formula, space group, case, functional, remark, result
amorphous Ga2O3, -, "Ga atom (bonded to 6 O; to 5 O without the defect; 3.21 Å from the defect) at interstitial H (charge -1; as a hydroxyl; nearest metals Ga at 2.2 Å, Ga at 2.7 Å, Ga at 3.0 Å, Ga at 3.2 Å and Ga at 3.3 Å)", r²SCAN, "such values missed their lab check; a learned potential made the glass; metals trap two of the electrons, and in HSE06 such forms are almost never as stable as charge +1; includes a lasting rearrangement of the glass", ⁷¹Ga quadrupole coupling constant (C_Q) -9.5 MHz; quadrupolar asymmetry 0.55
the reaction Al(CH3)ClI* → Al(CH3)Cl* + I* on Al/Sc-terminated Al3Sc(111), -, -, harmonic transition-state theory on r2SCAN+rVV10//rev-vdW-DF2, the same calculation in rev-vdW-DF2 missed its lab check on barriers, log₁₀ of the forward rate constant k_f (s⁻¹) at 200 °C 11.9; log₁₀ of the forward rate constant k_f (s⁻¹) at 300 °C 12.1; log₁₀ of the forward rate constant k_f (s⁻¹) at 400 °C 12.2; log10 of the backward rate constant in site⁻¹ s⁻¹ at 300 °C and unit coverages 10.2; log10 of the reactive uptake coefficient per gas-surface collision at T = 300 °C 0.0
bare W(110), -, "reaction Mo(NMe2)4 → C8H23MoN4* + H* (by C-H scission; Mo(NMe2)4 = tetrakis(dimethylamido)molybdenum) at a full inhibitor layer of bis(dimethylamino)dimethylsilane (bound by SiMe2(NMe2)2 → SiC4H12N* + C2H6N*; 1.3 per nm²), 1.48 nm² cell, gas at 10 Pa", transition-state theory on rev-vdW-DF2//r2SCAN+rVV10, not checked against measurements; with estimated vibrations, "Arrhenius activation energy E_a with the adsorbed state as initial state, T = 250 °C 1.59 eV; log10 of the surface reaction rate constant relative to the adsorbed state, k in s⁻¹, T = 250 °C -6.7; log10 of the back-reaction rate constant in s⁻¹ at 250 °C 4.2; log10 of the reaction probability per impingement at T = 250 °C -21.0"
"polar o-phase HfO2 with Zr replacing 25% of the cations plane by plane, in adjacent cation planes normal to its b axis", -, "Hf24Zr8O64 cell at zero stress, coherent polarization reversal in which polar layers become spacers and vice versa", r2SCAN+rVV10, another path to the same state is lower, transition-state volume per cation 35.46 Å3; computed band gap E_g (at the transition state) 5.3 eV
free pair of neutral selenium and osmium atoms, -, "head-on impact, CM-frame energies, lowest electronic state obtained", scalar-relativistic CCSD(T), not checked against measurements, r_min at 300 eV 0.917 Å; r_min at 1000 eV 0.679 Å; r_min at 3000 eV 0.503 Å
dissociative electron attachment to gas-phase SbOCl3 yielding Cl⁻ and SbOCl2, -, -, B2GP-PLYP-D3(BJ)//ωB97X-D3(BJ), not checked against measurements, thermochemical reaction threshold ΔE(0 K) -0.76 eV
amorphous In-Ga mixed oxide with a molar In-to-Ga ratio of 3:1, -, "O atom (bonded to 2 In and 1 Ga; 3.46 Å from the defect) at interstitial H (charge -1; as a hydroxyl; nearest metals In at 2.6 Å, Ga at 2.6 Å, In at 2.8 Å, In at 2.8 Å and In at 3.1 Å)", r²SCAN, "not checked against measurements; a learned potential made the glass; it may ionize in a larger cell; metals trap two of the electrons, and in HSE06 such forms are almost never as stable as charge +1; includes a lasting rearrangement of the glass; without the cell's charged background, about 0.2 eV higher per unit of positive charge; with the core hole its sign may differ", initial-state O 1s core-level shift (CLS) from the mean O binding energy in the defect-free film -0.64 eV; initial-state O 1s core-level binding energy shift relative to the same atom in the defect-free structure -0.33 eV
bond scission of adsorbed CH3CH(CH3)NCH that gives CH3CH(CH3)NC* and H* on nickel (111), -, -, r2SCAN+rVV10//rev-vdW-DF2, not checked against measurements, Δ_rE for separately adsorbed species -0.02 eV
"H-covered Ge(110) surface, apart from the reacting sites", -, "reaction Ga(CH3)3(g) → Ga(CH3)2* + CH3* (dissociative adsorption) at two bonded surface atoms (bare Ge and bare Ge), in-plane supercell area 1.36 nm²", r2SCAN+rVV10, -, "d(Ga-Ge) of the new bond, product 2.45 Å; d(C-Ge) of the new bond, product 1.97 Å"
α-quartz SiO2, P3221, "Ir dopant on a Si site (Ir_Si), total magnetization (μB): 0 for q = +1, 1 for q = 0, metastable minimum for q = 0", DD-r2SCAN, a lower electronic state was found; such values missed their lab check, "relaxation energy in charge state +1, from the equilibrium geometry of charge state 0 1.40 eV; HR factor, q = +1, starting at the q = 0 geometry 52; accepting-mode phonon energy ħΩ for charge state +1, along the +1/0 configuration coordinate 22 meV; relaxation energy in charge state 0, from the equilibrium geometry of charge state +1 1.67 eV; HR factor, q = 0, starting at the q = +1 geometry 51; accepting-mode phonon energy ħΩ for charge state 0, along the +1/0 configuration coordinate 28 meV"
surface reaction Rh(CH2CHCH2)(ads) + H(ads) → Rh(ads) + CH3CHCH2(ads) on Rh(211), -, -, harmonic transition-state theory on RPBE//rev-vdW-DF2, -, log10 of the forward rate constant in site⁻¹ s⁻¹ at 200 °C and unit coverages 6.8; log10 of the forward rate constant in site⁻¹ s⁻¹ at 300 °C and unit coverages 7.8; log10 of the forward rate constant in site⁻¹ s⁻¹ at 400 °C and unit coverages 8.6; log10 of the backward rate constant in site⁻¹ s⁻¹ at 300 °C and unit coverages 10.0
clean (0001) facet of Ru, -, "RuO4 adsorbed on a full inhibitor layer of aniline (bound by aniline → C6H6N* + ½ H2; 1.9 per nm²), in-plane cell area 1.57 nm²", transition-state theory on optB88-vdW//r2SCAN+rVV10, not checked against measurements; with estimated vibrations, "activation energy for molecular desorption from the Arrhenius equation at 250 °C 4.17 eV; 150 °C rate constant for desorption as the intact molecule, as log10(k/s⁻¹) -32.5; 250 °C rate constant for desorption as the intact molecule, as log10(k/s⁻¹) -22.9; 350 °C rate constant for desorption as the intact molecule, as log10(k/s⁻¹) -16.5"
reaction Ir(C2H4)2(acac)* + O* → Ir(CH3C(O)CC(CH3)O)(C2H4)2* + OH* on Ir(111), -, acac: acetylacetonate, harmonic transition-state theory on rev-vdW-DF2, "this method missed its lab check on barriers; the barrier may be too low, as DFT didn't follow the whole path", log10 of the forward rate constant in site⁻¹ s⁻¹ at 200 °C and unit coverages -0.4; log10 of the forward rate constant in site⁻¹ s⁻¹ at 300 °C and unit coverages 2.0; log10 of the forward rate constant in site⁻¹ s⁻¹ at 400 °C and unit coverages 3.8; log10 of the backward rate constant in site⁻¹ s⁻¹ at 300 °C and unit coverages -0.6
SiI4* → SiI3* + I* on Si-terminated TiSi(210) (b < c < a), -, -, harmonic transition-state theory on rev-vdW-DF2, this method missed its lab check on barriers; an adsorbate has partly split; it probably has a faster way to split, log₁₀ of the forward rate constant k_f (s⁻¹) at 200 °C 11.4; log₁₀ of the forward rate constant k_f (s⁻¹) at 300 °C 11.5; log₁₀ of the forward rate constant k_f (s⁻¹) at 400 °C 11.6; log10 of the backward rate constant in site⁻¹ s⁻¹ at 300 °C and unit coverages 9.3
"one Ta atom on substrate-free monolayer 1H-WSe2 with a W-centred vacancy complex that includes all six Se neighbours, three from each face", -, -, RPBE on r2SCAN+rVV10 geometries, the same calculation in r2SCAN+rVV10 missed its lab check; the empty opening is metastable, "binding strength at the deepest site, measured from the isolated atom (positive if bound) 9.06 eV; most favorable site energy, adatom on the perfect sheet as reference -7.87 eV"
vitreous SrTiO3, -, "reaction Ti-O + H2O → Ti-OH + H-O of one molecule with one Ti-O bond, at a representative 1.87 Å Ti–O bond, attacked Ti coordinated by 4 O, leaving O by 2 Ti and 2 Sr at 89°, 91° and 136° to the bond", transition-state theory on r2SCAN+rVV10, "not checked against measurements; a learned potential made the glass; other bonds change too; the search is unsure in glasses with a metal; rough, as the saddle's unstable mode wasn't resolved; leaves out any barrier to the bond's final parting; a higher saddle may lie on the way; no tunnelling or back reaction", "log10 of the reaction rate per bond in s⁻¹ at 400 °C, in equilibrium with the gas at 1 bar 1.4; log10 of the reaction rate per bond in s⁻¹ at 900 °C, in equilibrium with the gas at 1 bar 2.7"
gaseous Sn(OtBu)2, -, name: bis(tert-butoxo)tin, r2SCAN-D4//ωB97X-D3(BJ), not checked against measurements, vertical IE 8.31 eV; IE_ad 8.20 eV; vertical first electron affinity 0.47 eV; electron affinity E(optimized neutral) − E(optimized anion) 0.78 eV; anion vertical electron detachment energy (VEDE) 1.04 eV
dissociation of adsorbed SiH2CH3 into adsorbed CH3 and SiH2 on the Si-terminated Mo5Si3(110) surface, -, -, RPBE//rev-vdW-DF2, -, transition-state energy relative to the adsorbed reactant 1.94 eV
"free-standing α-Al2O3(01-12) slab (corundum, R-3c) with 8 cation layers", -, "top and bottom surfaces each with 1 HF added per 24 Å², Miller indices of the 4.8 × 4.8 × 13.0 Å cell", PBEsol on r2SCAN+rVV10 geometries, not checked against measurements, "surface energy (mean of both faces, relative to the crystal and free HF at 0 K) 0.5 J/m2; energy above the bulk α polymorph (corundum, R-3c) plus free HF at 0 K 86.6 meV per cation; ΔE per adsorbed HF with respect to the clean film (negative when adsorption is favored) -2.090 eV"
"aqueous-phase reaction SiH2(OH)-Si(GeH3)3 + H2O (Si–Si cleavage, SiGe cluster model)", -, "in neat water with 3 additional explicit waters, direct route without adduct formation", r2SCAN-D4/SMD//B3LYP-D4, this method missed its lab check, "free energy of the pre-reaction complex with respect to the isolated reactants at 25 °C 14.0 kJ/mol; Gibbs energy of the first transition state relative to the separated reactants (Si-O forms, Si-Si breaks and 2 H transfers, 25 °C) 78.8 kJ/mol; free energy at 25 °C of the bond-cleaved intermediate with a new group on the centre, relative to the isolated reactants 53.5 kJ/mol; Gibbs free energy of the product complex relative to the separated reactants at 25 °C -66.1 kJ/mol"
S substituting for Ni at the coincidence interface of Si-terminated NiSi2(111) with Ti-terminated TiN(111), -, "areal solute density 1/0.88 nm⁻², commensurate 7:12 surface cells, θ = 10.9°, ε(TiN) = -2.8%, -2.8%", PBEsol, "not checked against measurements; an idealized interface, with no sites tried inside the TiN; the solute relaxes over 1 Å off that site", "solute binding energy at the most stable site relative to a substitutional site in bulk NiSi2, negative if bound -2.55 eV"
rutile GeO2, P42/mnm, "As on O's site, in the growth that favours it most, with chemical potentials relative to the elements of -0.07 eV for As and -2.7 eV for O", r2SCAN with HSE06 band edges, not checked against measurements, E_form at the VBM (q = +2) 1.43 eV; E_form at the VBM (q = +1) 3.80 eV; E_form at the VBM (q = 0) 6.40 eV; E_form at the VBM (q = -1) 9.98 eV
O-vacancy defect in low-density a-InGaZnO4 (5.24 g cm⁻³), -, "32 electron-trapping sites sampled, Fermi level at the CBM", HISS, a learned potential made the glass; not checked against measurements, fraction of sites where charge state 0 has the lowest formation energy 94 %; fraction of sites where charge state +2 has the lowest formation energy 6 %
aqueous-phase oxidation of GeH2(OH)-SGeH3 (a model cluster for GeS2) with Br2 at the Ge-S bond, -, "3 more waters included explicitly, 1 mol dm⁻³ etchant, oxidation proceeds stepwise", ωB97M-V/C-PCM//B3LYP-D4, "this method missed its lab check; the change with temperature is unreliable; the vibrations don't confirm a saddle; B3LYP-D4 and ωB97M-V disagree, so the saddle may be misplaced", "log10 k (Eyring, per bond, k in s⁻¹, 80 °C, 1 M etchant) 5.2"